* Ta₅Si (Cmmm), (110) face, Ta termination above Ta and Ta: DFT (r2SCAN) work function 4.03 eV
* Zr₂FeNiIr₂Al₂ (P4̄m2), (101) face, FeNi termination above 2 Al: DFT (r2SCAN) work function 3.97 eV
* body-centered cubic gold, (100) face, a half-occupied layer of Au termination above Au: DFT (r2SCAN) work function 4.97 eV [experiment: Au (fcc, Fm-3m): work function 5.22 eV (single crystal, (100) face)]
* WRu₇ (P6̄m2), (101̄1) face, 2 Ru termination above WRu: DFT (r2SCAN) work function 4.51 eV